Simulation summary

Calculations on cubic Ag2HgSn (F-43m) with PET-OMAD-S (machine-learned potential) (remark: doubtful: the cell is unstable against strain in DFT) yield an elastic constant C11 of 56.47 GPa, an elastic constant C12 of 85.00 GPa and an elastic constant C44 of 6.73 GPa.
Calculations on rhombohedral Rh3Cu3Ni2 (R-3m) with SevenNet-l3i5 (machine-learned potential) yield an elastic constant C11 of 277.0 GPa, an elastic constant C12 of 156.7 GPa, an elastic constant C13 of 111.7 GPa, an elastic constant C33 of 296.7 GPa and an elastic constant C44 of 26.87 GPa.
Calculations on trigonal Ru2Pd5Ge2Si2 (P3m1) with MACE-MPA-0 (machine-learned potential) yield an elastic constant C11 of 230.8 GPa, an elastic constant C12 of 170.4 GPa, an elastic constant C13 of 125.2 GPa, an elastic constant C33 of 179.8 GPa and an elastic constant C44 of -190.9 GPa.
With SevenNet-l3i5 (machine-learned potential), we obtain for rhombohedral TiIrO3 (R3c) an elastic constant C11 of 229.1 GPa, an elastic constant C12 of 315.2 GPa, an elastic constant C13 of 251.3 GPa, an elastic constant C33 of 364.0 GPa and an elastic constant C44 of -24.89 GPa.
With MACE-MPA-0 (machine-learned potential), we obtain for tetragonal Mo3Al5 (P4/mmm) an elastic constant C11 of 193.1 GPa, an elastic constant C12 of 219.9 GPa, an elastic constant C13 of 113.6 GPa, an elastic constant C33 of 218.8 GPa and an elastic constant C44 of 71.01 GPa.
Calculations on Bi-V with PET-OMat-S (machine-learned potential) yield an elastic constant C11 of 29.42 GPa, an elastic constant C12 of 51.63 GPa and an elastic constant C44 of 15.74 GPa.
With GFN1-xTB (tight binding), we obtain for Pt (Fm-3m) an elastic constant C11 of 195.8 GPa, an elastic constant C12 of 192.3 GPa and an elastic constant C44 of -24.95 GPa. Experiment gives it a C11 of 346.7 GPa (cubic, single crystal), a C12 of 251 GPa (fcc) and a C44 of 76.5 GPa (single crystal, 300 K).
With MACE-MPA-0 (machine-learned potential), we obtain for hexagonal Pd2Ru2GeSi (P-6m2) an elastic constant C11 of 255.7 GPa, an elastic constant C12 of 327.0 GPa, an elastic constant C13 of 182.6 GPa, an elastic constant C33 of 383.9 GPa and an elastic constant C44 of 60.20 GPa.
Calculations on rhombohedral KNbS3 (R3m) with DFT (PBE) yield an elastic constant C11 of 82.69 GPa, an elastic constant C12 of 35.91 GPa, an elastic constant C13 of 26.51 GPa, an elastic constant C33 of 64.24 GPa and an elastic constant C44 of 2.14 GPa.
Calculations on tetragonal AgBiO2 (P4mm) with SevenNet-l3i5+D3(BJ) (machine-learned potential) yield an elastic constant C11 of 59.80 GPa, an elastic constant C12 of 94.68 GPa, an elastic constant C13 of 35.67 GPa, an elastic constant C33 of 40.68 GPa and an elastic constant C44 of 14.26 GPa.
With PET-OMat-S+D3(BJ) (machine-learned potential), we obtain for In3V3N8 (P-6) an elastic constant C11 of 95.05 GPa, an elastic constant C12 of 131.4 GPa, an elastic constant C13 of 76.37 GPa, an elastic constant C33 of 223.4 GPa and an elastic constant C44 of 16.14 GPa.
Calculations on hexagonal HfMn (P-6m2) with MACE-MPA-0 (machine-learned potential) (remark: doubtful: it relaxed to a cell whose proportions differ from the given one's by over 8%) yield an elastic constant C11 of 122.7 GPa, an elastic constant C12 of 147.4 GPa, an elastic constant C13 of 48.03 GPa, an elastic constant C33 of 139.4 GPa and an elastic constant C44 of 45.72 GPa.
With DFT (LDA), we obtain for fcc Ni an elastic constant C11 of 353.4 GPa, an elastic constant C12 of 212.1 GPa, an elastic constant C44 of 156.8 GPa, a Poisson's ratio (Voigt–Reuss–Hill average) of 0.308, a vL (polycrystal) of 6.520 km s⁻¹ and a polycrystalline transverse sound velocity of 3.432 km s⁻¹. Measurements on Ni (Fm-3m) find a C11 of 246.5 GPa (fcc), a C12 of 147 GPa (fcc, single crystal), a C44 of 124.7 GPa (cubic, single crystal, 298 K), a Poisson's ratio of 0.3 (fcc), a longitudinal speed of sound of 5.6 km/s (isotropic) and a transverse speed of sound of 2990 m/s (polycrystal, unmagnetized).
With SevenNet-l3i5 (machine-learned potential), we obtain for trigonal CuHgO2 (P3m1) (remark: doubtful: it relaxed to a cell whose proportions differ from the given one's by over 8%) an elastic constant C11 of 133.1 GPa, an elastic constant C12 of 101.9 GPa, an elastic constant C13 of 83.77 GPa, an elastic constant C33 of 189.3 GPa and an elastic constant C44 of -10.57 GPa.
Calculations on cubic Pb3NP (Pm-3m) with DFT (PBEsol) (remark: doubtful: the cell is unstable against strain in DFT) yield an elastic constant C11 of -9.22 GPa, an elastic constant C12 of 95.84 GPa and an elastic constant C44 of 7.06 GPa.
Calculations on TaWCSi (R3m) with PET-OMat-S (machine-learned potential) yield an elastic constant C11 of 271.8 GPa, an elastic constant C12 of 143.9 GPa, an elastic constant C13 of 203.7 GPa, an elastic constant C33 of 292.2 GPa and an elastic constant C44 of 8.32 GPa.
With PET-OMat-S (machine-learned potential), we obtain for rhombohedral ordered CuCl0.5I0.5 (R-3m) an elastic constant C11 of 60.10 GPa, an elastic constant C12 of 49.00 GPa, an elastic constant C13 of 32.82 GPa, an elastic constant C33 of 69.95 GPa and an elastic constant C44 of -3.61 GPa.
With CHGNet 0.3.0 (machine-learned potential), we obtain for cubic LiIn (Pm-3m) (on the lattice of LiPb) an elastic constant C11 of 2.04 GPa, an elastic constant C12 of 10.97 GPa and an elastic constant C44 of 3.54 GPa.
Calculations on trigonal ScYO3 (P3m1) with SevenNet-0 (machine-learned potential) (remark: doubtful: the cell is unstable against strain in DFT) yield an elastic constant C11 of 222.1 GPa, an elastic constant C12 of 158.3 GPa, an elastic constant C13 of 86.70 GPa, an elastic constant C33 of 144.2 GPa and an elastic constant C44 of 61.97 GPa.
With PET-MAD-S 1.6 (machine-learned potential), we obtain for SrSn2 (P6/mmm) (on the lattice of SrGa2) an elastic constant C11 of 172.6 GPa, an elastic constant C12 of 225.7 GPa, an elastic constant C13 of 53.10 GPa, an elastic constant C33 of 97.21 GPa and an elastic constant C44 of 33.68 GPa.
With DFT (PBE), we obtain for cubic AgZnH3 (Pm-3m) (remark: doubtful: the cell is unstable against strain in DFT) an elastic constant C11 of 48.83 GPa, an elastic constant C12 of 76.64 GPa and an elastic constant C44 of -21.82 GPa.
Calculations on trigonal GeSSe (P3m1) with PBE+D3(BJ) (remark: doubtful) yield an elastic constant C11 of 121.4 GPa.
Calculations on delta-ZrH2 with DFT (LDA) (remark: doubtful: the cell is unstable against strain in DFT) yield an elastic constant C11 of 104.3 GPa, an elastic constant C12 of 171.5 GPa and an elastic constant C44 of -25.91 GPa.
With SevenNet-0 (machine-learned potential), we obtain for tetragonal TiNbO4 (P-4m2) an elastic constant C11 of 245.9 GPa, an elastic constant C12 of 210.2 GPa, an elastic constant C13 of 65.54 GPa, an elastic constant C33 of 167.3 GPa and an elastic constant C44 of -25.15 GPa.
With SevenNet-0 (machine-learned potential), we obtain for rhombohedral CuMnS2 (R-3m) (remark: not the ground state) an elastic constant C11 of 96.36 GPa, an elastic constant C12 of 60.79 GPa, an elastic constant C13 of 53.51 GPa, an elastic constant C33 of 112.2 GPa and an elastic constant C44 of -17.29 GPa.
With MACE-MPA-0 (machine-learned potential), we obtain for Ru4GeSi (P-6m2) an elastic constant C11 of 347.5 GPa, an elastic constant C12 of 367.0 GPa, an elastic constant C13 of 194.4 GPa, an elastic constant C33 of 359.3 GPa and an elastic constant C44 of 25.96 GPa.
Calculations on rhombohedral LiBiO2 (R-3m) with MACE-MPA-0 (machine-learned potential) yield an elastic constant C11 of 142.7 GPa, an elastic constant C12 of 79.06 GPa, an elastic constant C13 of 27.62 GPa, an elastic constant C33 of 91.73 GPa and an elastic constant C44 of 16.26 GPa.
Calculations on cubic ZnInGe (F-43m) with PET-OMAD-S (machine-learned potential) (remark: doubtful: the cell is unstable against strain in DFT) yield an elastic constant C11 of 30.75 GPa, an elastic constant C12 of 61.17 GPa and an elastic constant C44 of -38.71 GPa.
With CHGNet 0.3.0 (machine-learned potential), we obtain for rhombohedral Sr3FeIrO6 (R-3c) an elastic constant C11 of 122.9 GPa, an elastic constant C12 of 66.31 GPa, an elastic constant C13 of 56.50 GPa, an elastic constant C33 of 123.0 GPa and an elastic constant C44 of -5.23 GPa.
Calculations on hexagonal MgZnPF (P-6m2) with PET-MAD-S 1.6+D3(BJ) (machine-learned potential) yield an elastic constant C11 of 91.67 GPa, an elastic constant C12 of 108.0 GPa, an elastic constant C13 of 31.03 GPa, an elastic constant C33 of 171.4 GPa and an elastic constant C44 of 30.06 GPa.
Calculations on rhombohedral InAg4Cd2Sn (R-3m) with PET-OMAD-S (machine-learned potential) yield an elastic constant C11 of 100.6 GPa, an elastic constant C12 of 71.20 GPa, an elastic constant C13 of 61.41 GPa, an elastic constant C33 of 107.5 GPa and an elastic constant C44 of 4.13 GPa.
Calculations on body-centered cubic Pb with DFT (r2SCAN) (remark: doubtful: the cell is unstable against strain in DFT) yield an elastic constant C11 of 29.79 GPa, an elastic constant C12 of 53.32 GPa and an elastic constant C44 of 17.92 GPa.